a 4-atom Bi cluster on bare RuO2(110), lowest heaped or upright form by GGA-PBEsol (remark: the slab's magnetism may be an artefact) → minimum Bi-Bi interatomic distance in the cluster 2.97 angstrom, closest contact with a surface O atom 2.17 angstrom, Bader charge transfer from the cluster to the support (positive when the cluster loses electrons) 1.75 e, μ_spin(cluster), Hirshfeld 0.0 μB, E_adh, frozen free-cluster reference (positive = bound) 4.41 eV